With PBE, we obtain for SnNbS2 (space group R-3m) a formation energy of -0.79 eV per atom.
With r2SCAN+rVV10, we obtain for Na5AuBi2 (space group P-6m2) a formation energy of -0.41 eV per atom.
Calculations on Pt2Al3Si (space group Pn-3m) with r2SCAN yield a formation energy of -0.89 eV per atom.
Calculations on Zr(SCN)2S (space group P1) with r2SCAN+rVV10 yield a formation energy of -0.38 eV per atom.
Calculations on Na11Te4F3 (space group I4mm) with r2SCAN yield a formation energy of -1.69 eV per atom.
With r2SCAN+rVV10, we obtain for SrC4O4 (space group P4/m) a formation energy of -1.22 eV per atom.
With HSE06+D3, we obtain for CuGe2P3 (space group Imm2) a formation energy of -0.11 eV per atom.
With r2SCAN+rVV10, we obtain for Cs2AgGeBr4Cl2 (space group P4/mmm) a formation energy of -1.31 eV per atom.
Calculations on CaMg7Pd (space group P312) with r2SCAN yield a formation energy of -0.10 eV per atom.
Calculations on NaTlI (space group Cmcm) with r2SCAN+rVV10 yield a formation energy of -0.89 eV per atom.
Calculations on CaAuIn2 (space group Cmcm) with r2SCAN yield a formation energy of -0.64 eV per atom.
Calculations on NaAsP2Se3S3 (space group R3) with r2SCAN yield a formation energy of -0.40 eV per atom.
Calculations on SrPtIn4 (space group Cmcm) with r2SCAN yield a formation energy of -0.61 eV per atom.
Calculations on Cu3TaTeSe3 (space group R3m) with r2SCAN yield a formation energy of -0.53 eV per atom.
With r2SCAN, we obtain for Na2AuN3 (space group I4/mmm) a formation energy of -0.14 eV per atom.
With r2SCAN, we obtain for CuMgF5 (space group C2/c) a formation energy of -2.49 eV per atom.
Calculations on ordered K0.5Na0.5CaCl3 (space group R3) with r2SCAN yield a formation energy of -2.51 eV per atom.
Calculations on AgPbSeF (space group P4/nmm) with r2SCAN+rVV10 yield a formation energy of -1.19 eV per atom.
Calculations on CsNbWO6 (space group Ima2) (non-spin-polarized) with r2SCAN yield a formation energy of -2.65 eV per atom.
Calculations on Al(IO3)2F (space group P4bm) with r2SCAN yield a formation energy of -1.22 eV per atom.
Calculations on TaPb7Se2 (space group P3m1) with r2SCAN+rVV10 yield a formation energy of -0.29 eV per atom.
Calculations on TiNb2 (space group P-3m1) with r2SCAN yield a formation energy of 0.01 eV per atom.
Calculations on Li2GeP2 (space group Fdd2) with r2SCAN yield a formation energy of -0.50 eV per atom.
When Li2WO4 (trigonal, R-3) is measured, the formation enthalpy is -1604 kJ/mol. Calculations on Li2WO4 (space group I-4) with r2SCAN yield a formation energy of -2.37 eV per atom.